Calculated properties

* baddeleyite-type hafnium(IV) oxide, pair made of a W-for-Hf substitution and interstitial O (W_Hf–Oᵢ), charge -1, spin 1/2, about C1 symmetry, nucleus: Hf with 8 O at 2.06 to 2.44 Å, 3.4 Å from the atom with the most spin: PBEsol on HSE06 geometries (remark: hardly checked against measurements for such a metal; the isotropic part lacks core polarization) isotropic ¹⁷⁷Hf hyperfine coupling a 31.7 MHz, axial ¹⁷⁷Hf hyperfine coupling b (A∥ = a + 2b) 0.69 MHz